DFT results

| formula | case | functional | remark | TS energy shift, covered minus clean surface, gas-referenced [eV] |
|---|---|---|---|---|
| reaction Ru(dmpd)2* → Ru(CH3C(CH)CHC(CH2)CH3)(dmpd)* + H* on Ru(10-15) precovered with 5.9 O per nm² | 1.69 nm² cell, dmpd: 2,4-dimethylpentadienyl | optB88-vdW//rev-vdW-DF2 | the same calculation in rev-vdW-DF2 missed its lab check on clean surfaces' barriers; the layer rearranges into a higher form than its reference, and a lower one may exist; the search may have missed a lower arrangement of the layer; it binds differently on the clean surface | 2.20 |
| the reaction MoCp(CO)2* → Mo(CO)2* + (Cp)* on Mo(110) precovered with 11.4 O per nm² | 1.75 nm² cell | r2SCAN+rVV10//rev-vdW-DF2 | the same calculation in rev-vdW-DF2 missed its lab check on clean surfaces' barriers; the layer has a lower arrangement that the search missed; the barrier may be far too high, as the path may not begin at the reactant's lowest pose; the surface itself rearranges; the layer rearranges into a higher form than its reference, and a lower one may exist; the saddle is mainly another motion than the bond's breaking; the clean surface's cell may differ in width | 3.34 |
| (CH3)3CNH2(a) → CH3C(CH2)(CH3)NH2(a) + H(a) on Rh(111) precovered with 1.3 hexafluoroacetylacetonato ligands/nm² | 1.57 nm² cell, hfac: hexafluoroacetylacetonate | optB88-vdW//rev-vdW-DF2 | the same calculation in rev-vdW-DF2 missed its lab check on clean surfaces' barriers; the clean surface's cell may differ in width | -0.49 |